Computed values

Crystal; Space group; Method; Remark; Net magnetic moment [μB/atom]
arsenopyrite-type RhSb2; -; rev-vdW-DF2; -; 0.00
Ni5MnO6; P3112; r2SCAN+U; the magnetic order is undecided; 0.25
TlAgThS3; Cmcm, #63; DFT (r2SCAN); -; 0.00
Ba5IrO8; P-1, #2; DFT (r2SCAN); -; 0.00
CaMnFeO4; P-6, #174; r2SCAN+U; -; 0.14
MgSnN2; P41212; DFT (r2SCAN); -; 0.00
Zr2O2N; P-3m1; DFT (r2SCAN); -; 0.00
LuCoScSbI2; R3m, #160; r2SCAN+rVV10; -; 0.00